crystal; symmetry; system; experiment; method; remark; net magnetization [μB/atom]
Ir-Co-Pt compound Ir2CoPt; P4mm; 90-degree spiral spin configuration; -; DFT-HSE06; -; 0.0
Ce-Pt compound CePt; Cmcm; +2.4% strain applied along the [100] axis; -; DFT-r2SCAN; -; 0.4
ZrV2Te4 (zirconium vanadium telluride); C2/m; same cell size and shape as TiV2Te4; -; DFT-r2SCAN; -; 0.5
HfMo2VO8 (hafnium molybdenum vanadium oxide); C222; -; -; SCAN; not the ground state; 0.4
Zn2CrO4 (zinc chromium oxide); C2/c; same cell size and shape as Zn2WO4; -; DFT-PBEsol; -; 0.3
SnNi5; P-62m; -; -; DFT (LDA); -; 0.0
MnCoGe (manganese cobalt germanide); I4mm; -; MnCoGe (TiNiSi type, Pnma): saturation moment per atom 1.38 μB; PBEsol+SOC; -; 1.0
C6FeMnN6Rb2; Fm-3m; +1% strain applied along the [111] axis; -; r2SCAN-L; -; 0.1
Co4Fe4Ge3Si; P-1; -; -; DFT-r2SCAN; doubtful: this method may have relaxed the cell to another structure than the given one; 1.2
Co-Ir-Al compound Co2Ir3Al4; Pmmm; 120-degree spiral spin configuration; -; DFT (LDA); -; 0.0
Co2B (cobalt boride); I4/mcm; FM state; Co2B (I4/mcm): saturation moment per atom 0.507 μB (printed per 3d atom); DFT-PBEsol; -; 0.6
tetragonal GdNbO4; -; -1.2% (001) biaxial strain; -; DFT-PBEsol; -; 1.2